Computed values

1. orthorhombic KBePO4 (potassium beryllium phosphate) in Pna2_1, N_O, at (0.25, 0.04, 0.23), Wyckoff 4a: r2SCAN with HSE06 band edges trap level Et − Ev (2+/+) 0.46 eV, trap depth Ec − Et (2+/+) 6.75 eV, trap level Et − Ev (+/0) 1.03 eV, trap depth Ec − Et (+/0) 6.17 eV, trap level Et − Ev (0/-) 3.17 eV, trap depth Ec − Et (0/-) 4.04 eV
2. orthorhombic Ge4Se9 in Pca2_1, F_Se, at (0.15, 0.34, 0.48), Wyckoff 4a: r2SCAN+rVV10 with HSE06 band edges PL FWHM (300 K, electron capture, initial charge 0) 0.42 eV
3. La3CuGeSe7 in P63, La on Cu's site: r2SCAN+rVV10 with HSE06 band edges (remark: further charges may be stable) trap level Et − Ev (2+/0) 1.88 eV, trap depth Ec − Et (2+/0) 0.27 eV
4. monoclinic Cu2ZnSiTeS3 in Cm, (11-1) surface, outermost layer a half layer of Zn, subsurface S, from the bulk band edges: HSE06 EA 3.8 eV
5. AgGaGeSe4 in I-4, (110) surface, ending in half a plane of Se over AgGaSe2, from the bulk band edges: HSE06 EA 4.7 eV
6. hexagonal RbPbIO6 in P6_322, (10-10) surface, outermost layer Pb (out of PbI), subsurface 2 O, 2 O, I (out of PbI) and 2 O: r²SCAN surface relaxation Δz of the outer Pb atoms (relative to the slab center, outward positive) 0.10 Å
7. α-C2SH (Ca2SiO3(OH)2), (010) surface, outermost layer CaO2, subsurface CaO: r²SCAN surface relaxation Δz of the outer Ca atoms (relative to the slab center, outward positive) -0.11 Å
8. BiPS4 in Ibca, (112) surface, ending in 2 S over half a plane of S and 2 S, from the bulk band edges: r2SCAN+rVV10 EA 4.7 eV